Simulation summary

Task: estimate the r²SCAN result for Ni4Pd2Pt in Cmmm.
Answer: absorption of a small sphere in water (400 to 700 nm) 16 μm²/μm³ and absorption of a small sphere in water (700 to 1350 nm) 2.9 μm²/μm³

Task: estimate the r²SCAN result for hexagonal Y<sub>3</sub>GeN<sub>2</sub> in P6<sub>3</sub>/mmc.
Answer: absorption of a small sphere in water (400 to 700 nm) 28 μm²/μm³ and absorption of a small sphere in water (700 to 1350 nm) 5.8 μm²/μm³